Simulation summary

gas-phase reaction Al(CH3CH(CH2)CH3)2Cp → Al(CH3CH(CH2)CH3)(CH3)Cp + CH3CHCH2 / transition-state theory on CCSD(T)//PBE0-D3(BJ) with Lindemann falloff (remark: the same calculation in ωB97M-V missed its lab check on main-group rates; a bond opens before this saddle, over an unknown barrier) / log10 of the upper limit to the rate constant in s⁻¹ at 300 °C in 100 Pa of N2: -4.1
surface reaction CHCHCHCHCCHC(ads) + O(ads) → CCHCHCHCCHC(ads) + OH(ads) on Ru(10-11) / harmonic transition-state theory on r2SCAN+rVV10//rev-vdW-DF2 (remark: the same calculation in rev-vdW-DF2 missed its lab check on barriers) / log10 of the forward rate constant in site⁻¹ s⁻¹ at 200 °C and unit coverages: -1.0 / log10 of the forward rate constant in site⁻¹ s⁻¹ at 300 °C and unit coverages: 1.5 / log10 of the forward rate constant in site⁻¹ s⁻¹ at 400 °C and unit coverages: 3.2 / log10 of the site-normalized backward rate constant in s⁻¹ at unit coverages, 300 °C: -0.5
InGaZnO4 in the amorphous state, Zn atom (neighbours O at 1.97, 2.00, 2.05 and 2.11 Å; nearest metal In at 2.98 Å; 1.86 Å from the defect) at an O vacancy (charge +2; the missing O was bonded to 1 In, 1 Ga and 2 Zn; nearest metals Zn at 1.9 Å, Ga at 2.4 Å, Zn at 2.5 Å, In at 2.6 Å and Ga at 3.4 Å) / r²SCAN (remark: not checked against measurements; a learned potential made the glass; includes a lasting rearrangement of the glass; without the cell's charged background, about 0.2 eV higher per unit of positive charge; with the core hole its sign may differ) / initial-state Zn 1s core-level binding energy shift relative to the Zn average in the defect-free film: 0.43 eV / change in the atom's initial-state Zn 1s binding energy on introducing the defect: 0.65 eV
amorphous In-Ga-Zn oxide (In:Ga:Zn = 3:1:2), O atom (of a hydroxyl; neighbours Zn at 1.99 Å (which has 4 O), Zn at 2.04 Å (3 O), In at 2.40 Å (6 O); H at 0.995 Å; 1.0 Å from the defect) at interstitial H (charge -1; as a hydroxyl; nearest metals Zn at 2.4 Å, Zn at 2.4 Å, Zn at 2.5 Å, In at 2.8 Å and In at 2.9 Å) / HSE06 on r2SCAN geometries (remark: such values missed their lab check; a learned potential made the glass; metals trap two of the electrons, and in HSE06 such forms are almost never as stable as charge +1) / ¹⁷O C_Q: -4.28 MHz / EFG asymmetry parameter η: 0.34
In-Ga-Zn oxide (amorphous, 2:1:3 metal atomic ratio), O atom (bonded to 1 Ga and 3 Zn at 1.97 to 2.06 Å), defect-free, quenched sample 2 / HSE06 on r2SCAN geometries (remark: such values missed their lab check; a learned potential made the glass) / ¹⁷O C_Q: 3.64 MHz
a-SiO2 slab with 4.1 surface OH per nm², reaction Mo(CO)6 → Mo(CO)5* + CO at a full inhibitor layer of 2,2,6,6-tetramethyl-3,5-heptanedione (enol) (bound by Hthd + OH* → C11H19O2* + H2O; 1.4 per nm²), less one molecule per cell,, 1.45 nm² cell, gas at 10 Pa / transition-state theory on optB88-vdW//r2SCAN+rVV10 (remark: not checked against measurements; from a constrained structure, not a true saddle; one patch of a glass that a learned potential made; the slab has a lower form; with estimated vibrations) / log10 of the net turnover frequency in s⁻¹ at 150 °C, neglecting competing reactions: -6.0 / log10 of the net turnover frequency in s⁻¹ at 250 °C, neglecting competing reactions: -4.9 / log10 of the net turnover frequency in s⁻¹ at 350 °C, neglecting competing reactions: -4.2
S-adsorbed Ni(100) (θ = 12.5 S/nm², initially adsorbate-free surface), reaction 1/2 S2(g) → S(surface), 0.96 nm² cell / rev-vdW-DF2//r2SCAN+rVV10 (remark: r2SCAN+rVV10 missed its lab check; a rebuilt layer, which a real surface needn't reach; its electronic state is in doubt; this coverage is unstable against its neighbours, or a lower structure was missed) / avg. reaction energy, zero to current coverage: -2.43 eV / mean energy change of the reaction on going from 8.3 nm⁻² to this coverage: -1.01 eV
[Ni(C7H3NO4)(H2O)3] in aqueous solution, octahedral, triplet, ligand bound by 2 carboxyl O and 1 ring N; ligand, in any protonation state: dipicolinate / B3LYP-D4/C-PCM with no outer waters / O–H bond length for the most positively charged H: 0.971 angstrom / zero-point energy: 446.1 kJ mol⁻¹ / coordination number of nickel: 6
pair of neutral Be atoms in vacuum, lowest electronic state found, classical scattering by the repulsive part of the potential, by centre-of-mass energy / scalar-relativistic Hartree-Fock (remark: not checked against measurements) / transport cross-section σtr at E = 100 eV: 0.824 Å² / transport cross-section σtr at E = 300 eV: 0.329 Å² / transport cross-section σtr at E = 1000 eV: 0.0945 Å² / transport cross-section σtr at E = 3000 eV: 0.0229 Å²
polar orthorhombic ZrO2 (space group 29) with a cation-site Ce fraction of 6.25%, (001) film at -1% biaxial strain, one quasi-random Zr30Ce2O64 cell / r2SCAN+rVV10 (remark: not checked against measurements) / computed bandgap (counting any defect levels): 2.42 eV
a-HfO2 slab with 6.7 surface OH per nm², reaction O-H* + Hf(NEtMe)4 → O-Hf(NEtMe)3* + HNEtMe (Hf(NEtMe)4 = tetrakis(ethylmethylamido)hafnium) at a full inhibitor layer of acetylacetone (enol) (bound by Hacac + OH* → C5H7O2* + H2O; 3.3 per nm²), less one molecule per cell,, 1.19 nm² cell, gas at 10 Pa / transition-state theory on optB88-vdW//r2SCAN+rVV10 (remark: not checked against measurements; crowded by its periodic images; one patch of a glass that a learned potential made; with estimated vibrations) / activation energy of the reaction from the adsorbed state, from the local Arrhenius slope at 250 °C: 1.79 eV / log10 of the rate constant from the adsorbed state in s⁻¹ at 250 °C: -9.3
fluorinated α-Al2O3(0001) with 15.3×10¹⁴ F/cm², ligand transfer F* + Zn(CH3)2 → CH3* + ZnF(CH3), which hands CH3 to a top Al atom (originally bonded to 3 O and 3 F), 1.37 nm² cell / HSE06-D3(BJ)//r2SCAN+rVV10 (remark: not checked against measurements; a surface atom is also pulled from its site) / reaction energy from the separated reactants to the adsorbed products, before desorption: 1.16 eV